In-Ga-Zn oxide (amorphous, 1:2:1 metal atomic ratio), Ga atom (bonded to 4 O at 1.79 to 1.92 Å), undefected host, quenched structure no. 5 / r²SCAN (remark: such values missed their lab check; a learned potential made the glass) / C_Q (e²qQ/h) of ⁷¹Ga: -20.2 MHz / quadrupolar asymmetry parameter η_Q: 0.80
amorphous In-Ga-O with In:Ga = 1:5, Ga atom (bonded to 4 O at 1.86 to 1.89 Å), undefected host, quenched structure no. 3 / HSE06 on r²SCAN geometries (remark: such values missed their lab check; a learned potential made the glass) / C_Q (e²qQ/h) of ⁷¹Ga: 21.8 MHz
InGaZnO4 (amorphous, low density, 4.75 g/cm³), Ga atom (neighbours O at 1.86, 1.89 and 1.90 Å; H at 1.57 Å; nearest metal In at 3.00 Å; 1.57 Å from the defect) at an O vacancy holding one H (charge -1; as H on metal; the missing O was bonded to 2 In, 1 Ga and 1 Zn; nearest metals In at 1.7 Å, Ga at 2.0 Å, In at 2.4 Å, Zn at 2.7 Å and Zn at 3.4 Å) / r²SCAN (remark: such values missed their lab check; a learned potential made the glass; it may ionize in a larger cell; metals trap two of the electrons, and in HSE06 such forms are almost never as stable as charge +1) / C_Q (e²qQ/h) of ⁷¹Ga: -16.1 MHz / quadrupolar asymmetry parameter η_Q: 0.59
amorphous In-Ga-O with In:Ga = 1:2, Ga atom (bonded to 5 O; 2.56 Å from the defect) at an O vacancy holding one H (charge -1; as H on metal; the missing O was bonded to 1 In and 2 Ga; nearest metals Ga at 1.5 Å, In at 1.6 Å, Ga at 2.3 Å, Ga at 3.3 Å and In at 3.4 Å) / r²SCAN (remark: such values missed their lab check; a learned potential made the glass; metals trap two of the electrons, and in HSE06 such forms are almost never as stable as charge +1) / C_Q (e²qQ/h) of ⁷¹Ga: -13.2 MHz / quadrupolar asymmetry parameter η_Q: 0.51
amorphous In-Ga-O with In:Ga = 1:1, Ga atom (bonded to 5 O at 1.86 to 2.25 Å), undefected host, quenched structure no. 6 / HSE06 on r²SCAN geometries (remark: such values missed their lab check; a learned potential made the glass) / C_Q (e²qQ/h) of ⁷¹Ga: -16.3 MHz
In-Ga-Zn oxide (amorphous, 1:3:2 metal atomic ratio), Ga atom (bonded to 4 O at 1.80 to 1.93 Å), undefected host, quenched structure no. 6 / r²SCAN (remark: such values missed their lab check; a learned potential made the glass) / C_Q (e²qQ/h) of ⁷¹Ga: -20.2 MHz / quadrupolar asymmetry parameter η_Q: 0.54
In-Ga-Zn oxide (amorphous, 2:3:1 metal atomic ratio), Ga atom (neighbours O at 1.85, 1.87, 2.15 and 2.16 Å; H at 1.58 Å; nearest metal In at 3.29 Å; 1.58 Å from the defect) at an O vacancy holding two H (charge +2; as one H on metal and a hydroxyl; the missing O was bonded to 2 In and 2 Ga; nearest metals Ga at 1.9 Å, Ga at 2.4 Å, In at 2.5 Å, In at 3.0 Å and In at 3.4 Å) / r²SCAN (remark: such values missed their lab check; a learned potential made the glass; the sign means little, as η is near 1) / C_Q (e²qQ/h) of ⁷¹Ga: 27.6 MHz / quadrupolar asymmetry parameter η_Q: 0.99
In-Ga-Zn oxide (amorphous, 1:1:4 metal atomic ratio), Ga atom (with a share of the trapped electrons; neighbours O at 1.88, 1.90 and 1.92 Å; nearest metal In at 2.58 Å; 1.55 Å from the defect) at an O vacancy with one H 4.2 Å away (charge -1; as H on metal; the missing O was bonded to 1 In and 3 Zn; the metals nearest to the vacant site are Ga at 1.5 Å, In at 1.8 Å, Zn at 2.5 Å, Zn at 2.6 Å and Zn at 3.3 Å) / r²SCAN (remark: such values missed their lab check; a learned potential made the glass; metals trap two of the electrons, and in HSE06 such forms are almost never as stable as charge +1) / C_Q (e²qQ/h) of ⁷¹Ga: -21.9 MHz / quadrupolar asymmetry parameter η_Q: 0.71
amorphous Ga-Zn-O with Ga:Zn = 1:2, Ga atom (bonded to 4 O at 1.83 to 1.88 Å), undefected host, quenched structure no. 5 / HSE06 on r²SCAN geometries (remark: such values missed their lab check; a learned potential made the glass) / C_Q (e²qQ/h) of ⁷¹Ga: 15.9 MHz
amorphous Ga-Zn-O with Ga:Zn = 2:1, Ga atom (bonded to 4 O; 3.14 Å from the defect) at interstitial H (charge -1; as H on metal; nearest metals Ga at 1.6 Å, Ga at 2.5 Å, Zn at 2.6 Å, Ga at 2.9 Å and Ga at 3.1 Å) / r²SCAN (remark: such values missed their lab check; a learned potential made the glass; usually not the lowest form at this charge) / C_Q (e²qQ/h) of ⁷¹Ga: 11.7 MHz / quadrupolar asymmetry parameter η_Q: 0.77
amorphous In-Ga-O with In:Ga = 3:1, Ga atom (bonded to 4 O; 3.73 Å from the defect) at interstitial H (charge -1; as a hydroxyl; nearest metals In at 2.5 Å, Ga at 2.7 Å, In at 2.8 Å, In at 2.8 Å and In at 3.1 Å) / r²SCAN (remark: such values missed their lab check; a learned potential made the glass; metals trap two of the electrons, and in HSE06 such forms are almost never as stable as charge +1) / C_Q (e²qQ/h) of ⁷¹Ga: -12.2 MHz / quadrupolar asymmetry parameter η_Q: 0.36
amorphous Ga-Zn-O with Ga:Zn = 5:1, Ga atom (bonded to 4 O; 3.02 Å from the defect) at interstitial H (charge +1; as a hydroxyl; nearest metals Ga at 2.4 Å, Ga at 2.4 Å, Ga at 2.8 Å, Zn at 2.9 Å and Ga at 3.0 Å) / r²SCAN (remark: such values missed their lab check; a learned potential made the glass) / C_Q (e²qQ/h) of ⁷¹Ga: -9.1 MHz / quadrupolar asymmetry parameter η_Q: 0.44
In-Ga-Zn oxide (amorphous, 3:1:1 metal atomic ratio), Ga atom (bonded to 5 O; 3.67 Å from the defect) at interstitial H (charge -1; as H on metal; nearest metals In at 1.8 Å, In at 2.3 Å, In at 2.7 Å, In at 3.0 Å and Ga at 3.2 Å) / r²SCAN (remark: such values missed their lab check; a learned potential made the glass; usually not the lowest form at this charge) / C_Q (e²qQ/h) of ⁷¹Ga: 6.7 MHz / quadrupolar asymmetry parameter η_Q: 0.49
amorphous Ga2O3, Ga atom (neighbours O at 1.90, 1.93, 2.04, 2.05, 2.10 and 2.12 Å; nearest metal Ga at 2.87 Å; 2.66 Å from the defect) at interstitial H (charge +1; as a hydroxyl; nearest metals Ga at 2.3 Å, Ga at 2.6 Å, Ga at 2.7 Å, Ga at 2.7 Å and Ga at 2.9 Å) / LAK on r²SCAN geometries (remark: such values missed their lab check; a learned potential made the glass) / C_Q (e²qQ/h) of ⁷¹Ga: 9.3 MHz / quadrupolar asymmetry parameter η_Q: 0.73
amorphous In-Ga-Zn oxide (In:Ga:Zn = 1:4:1), Ga atom (bonded to 4 O; 3.21 Å from the defect) at an O vacancy holding two H (charge +2; as one H on metal and a hydroxyl; the missing O was bonded to 1 In, 1 Ga and 1 Zn; nearest metals Ga at 2.0 Å, In at 2.2 Å, Zn at 2.2 Å, Ga at 3.2 Å and Ga at 3.8 Å) / r²SCAN (remark: such values missed their lab check; a learned potential made the glass) / C_Q (e²qQ/h) of ⁷¹Ga: 19.0 MHz / quadrupolar asymmetry parameter η_Q: 0.22
In-Ga-Zn oxide (amorphous, 3:2:1 metal atomic ratio), Ga atom (bonded to 4 O; to 5 O without the defect; 3.00 Å from the defect) at interstitial H (charge -1; as a hydroxyl; nearest metals Ga at 2.4 Å, In at 2.7 Å, Ga at 2.8 Å, Ga at 3.0 Å and Ga at 3.0 Å) / HSE06 on r²SCAN geometries (remark: such values missed their lab check; a learned potential made the glass; metals trap two of the electrons, and in HSE06 such forms are almost never as stable as charge +1) / C_Q (e²qQ/h) of ⁷¹Ga: 24.2 MHz
amorphous In-Ga-O with In:Ga = 2:1, Ga atom (bonded to 5 O at 1.87 to 2.02 Å), undefected host, quenched structure no. 8 / HSE06 on r²SCAN geometries (remark: such values missed their lab check; a learned potential made the glass) / C_Q (e²qQ/h) of ⁷¹Ga: -11.0 MHz
amorphous Ga-Zn oxide (Ga:Zn = 1:5), Ga atom (bonded to 4 O; 2.40 Å from the defect) at interstitial H (charge -1; as a hydroxyl; nearest metals Zn at 2.3 Å, Zn at 2.3 Å, Ga at 2.4 Å, Zn at 2.4 Å and Zn at 2.6 Å) / HSE06 on r²SCAN geometries (remark: such values missed their lab check; a learned potential made the glass; it may ionize in a larger cell; metals trap two of the electrons, and in HSE06 such forms are almost never as stable as charge +1) / C_Q (e²qQ/h) of ⁷¹Ga: 13.8 MHz
amorphous In-Ga-Zn oxide (In:Ga:Zn = 2:1:3), Ga atom (bonded to 4 O; 3.14 Å from the defect) at an O vacancy holding one H (charge -1; as H on metal; the missing O was bonded to 2 In and 1 Ga; nearest metals Ga at 2.0 Å, In at 2.4 Å, In at 2.4 Å, Zn at 3.1 Å and Ga at 3.1 Å) / HSE06 on r²SCAN geometries (remark: such values missed their lab check; a learned potential made the glass; it may ionize in a larger cell; metals trap two of the electrons, and in HSE06 such forms are almost never as stable as charge +1; includes a lasting rearrangement of the glass) / C_Q (e²qQ/h) of ⁷¹Ga: 27.6 MHz